DFT results

Sc2Hf3C4B [R3m], on the lattice of Sc2Hf3C4N
functional: GGA-PBEsol
average nearest-neighbor distance: 2.264 Å
⟨dNN⟩ (B site, 6-fold coordination): 2.391 Å

CaInAs [P63/mmc], with the lattice vectors of CaAgAs
functional: GGA-PBEsol
average nearest-neighbor distance: 2.769 Å
⟨dNN⟩ (In site, 3-fold coordination): 2.556 Å